Computed values

RPBE ΔSCF on r2SCAN+rVV10 geometries run on adsorbate-free Ta(110), surface Ta atom (bonded to 10 Ta, and to 2 C and 2 O of the adsorbate; level with the adsorbate-free surface's top heavy atom) beside reacted W(CO)6 (split into C5O5W (on Ta) and CO (on Ta)), areal coverage of 0.81 per square nanometer (remark: its lab check passed, but had no case like this; other products may be lower) finished: core-level Ta 4f7/2 binding energy (from the Fermi level, calibrated to one measured line) = 22.33 eV, core-level Ta 4f7/2 binding-energy shift (relative to the substrate's own line) = 0.77 eV
r2SCAN ΔSCF on r2SCAN+rVV10 geometries run on bare, distorted (100) surface of cubic TaN, surface Ta atom (bonded to 5 N, and to O of the adsorbate; 0.5 Å below the adsorbate-free surface's top heavy atom; one of 4 alike) beside intact adsorbed Ti(OiPr)4, areal coverage of 0.65 per square nanometer (remark: its lab check passed, but had no case like this; the thin slab distorts; the surface is metastable, as it has a lower form; the slab is probably too thin, so it may be 0.4 eV off; its calibration, in a metal, may not carry over) finished: core-level Ta 4f7/2 binding energy (from the Fermi level, calibrated to one measured line) = 23.96 eV